First-principles data

[MS-B86bl] tetragonal yttrium zirconium nitride YZr2N3 (#139), +1% isotropic strain within the (001) plane: theoretical bandgap energy = 0.00 eV
[HSE06] monoclinic Ba3Sr3P3ICl2 (#8), -3.6% (001) biaxial strain, out-of-plane dimension fixed: theoretical bandgap energy = 1.89 eV
[HSE06] YAlO3 (R-3c), +2.4% biaxial strain in the (0001) plane: theoretical bandgap energy = 6.46 eV
[HSE06+D3(BJ)] HfZrSnS6 (R3): theoretical bandgap energy = 1.13 eV
[LDA] monoclinic Al4N3Sb (#6): theoretical bandgap energy = 0.00 eV
[HSE06] rhombohedral cadmium platinum fluoride CdPtF6 (#148): theoretical bandgap energy = 4.35 eV
[GGA-PBEsol] trigonal ReFeNi intermetallic (#156) (remark: not the ground state): theoretical bandgap energy = 0.00 eV
[r²SCANh] monoclinic Sr4ZnCdP2As2 (#6): theoretical bandgap energy = 1.21 eV
[BEEF-vdW] tetragonal Co2NiAl intermetallic (#123), under 12 GPa pressure: theoretical bandgap energy = 0.00 eV
[GGA-PBEsol] orthorhombic Ti3Ta6Mo2W intermetallic (#71): theoretical bandgap energy = 0.00 eV
[GW (G0W0@HSE06)] ScIn3GaN5 (R3m): theoretical bandgap energy = 1.39 eV
[r²SCAN] Cu3Al5 (P-6m2), on the lattice of Ag3Al5: theoretical bandgap energy = 0.00 eV
[HSE06] tetragonal scandium gallium aluminum nitride ScGaAl2N4 (#111), under uniaxial strain of -4.5% in the [001] direction: theoretical bandgap energy = 4.34 eV
[optB88-vdW] rhombohedral BAl3AsSb3 (#160): theoretical bandgap energy = 0.00 eV
[GGA-PBEsol] Mo2CrMn3 (R-3m), +0.5% biaxial strain in the (0001) plane: theoretical bandgap energy = 0.00 eV
[LDA] rhombohedral In4GaP2Sb3 (#160), +1% isotropic strain within the (0001) plane: theoretical bandgap energy = 0.00 eV
[HSE06] trigonal magnesium cadmium mercury sulfide MgCd3Hg2S6 (#156): theoretical bandgap energy = 1.36 eV
[GW (G0W0@PBEsol)] rhombohedral TlAsF6 (#148), +3% isotropic strain within the (11-20) plane: theoretical bandgap energy = 8.85 eV
[HSE06] tetragonal CdIn2SiN4 (#121): theoretical bandgap energy = 1.55 eV
[SCAN+rVV10] tetragonal lanthanum yttrium aluminum carbide LaY2AlC (#123): theoretical bandgap energy = 0.00 eV
[HSE06] orthorhombic Ga2SSe2 (#44), +2% (001) biaxial strain, out-of-plane dimension fixed: theoretical bandgap energy = 2.35 eV
[BEEF-vdW] orthorhombic zinc mercury sulfide ZnHg3S4 (#38) (remark: doubtful: the gap is so narrow that the bands may be crossed or inverted): theoretical bandgap energy = 0.06 eV
[BEEF-vdW] hexagonal zirconium indium nitride Zr2InN (#194): theoretical bandgap energy = 0.00 eV
[DD-r²SCANH] C40 CrSi2 (P6222), -3% biaxial strain in the (0001) plane: theoretical bandgap energy = 0.94 eV; vs lab value: unstrained CrSi2 (C40, P6222): band gap = 0.35 eV (thermal gap, resistivity and Hall effect)